At the MACE-MPA-0 (machine-learned potential) level, HfSiGe2O8 (P-1) (ordered P-1 structure with 67% unlike-atom pairs) shows an energy relative to the C2/m order with 67% unlike pairs of 8.051 meV/atom.
At the LAK level, HfSnPt2S8 (C2/m) (remark: doubtful: it includes the strain energy of another functional's geometry) shows an energy relative to the C2/m order with 67% unlike pairs of 0.069 meV/atom.
At the r2SCAN+SOC level, HfZn3AlGa2 (P1) (remark: doubtful: it includes the strain energy of another functional's geometry) shows an energy relative to the C2/m order with 67% unlike pairs of 2.371 meV/atom.
At the vdW-DF2 level, In3TiSn2O6 (C2/m) (ordered C2/m structure with 56% unlike-atom pairs) (remark: doubtful: it includes the strain energy of another functional's geometry) shows an energy relative to the C2/m order with 67% unlike pairs of -9.132 meV/atom.
At the hybrid DFT (HSE06) level, Sr6AsP2At3 (C2/m) (ordered C2/m structure with 33% unlike-atom pairs) shows an energy relative to the C2/m order with 67% unlike pairs of 0.374 meV/atom.
At the DFT (LDA) level, HfSbTe4 (C2) (remark: doubtful: it includes the strain energy of another functional's geometry) shows an energy relative to the C2/m order with 67% unlike pairs of 12.05 meV/atom.
According to WC, Mn2Ag2AsS6 (C2/c) (remark: doubtful: it includes the strain energy of another functional's geometry) has an energy relative to the C2/m order with 67% unlike pairs of -49.50 meV/atom.
According to PBEsol+D3(BJ), CsAgAu2Se2 (P-1) (remark: doubtful: it includes the strain energy of another functional's geometry) has an energy relative to the C2/m order with 67% unlike pairs of -0.539 meV/atom.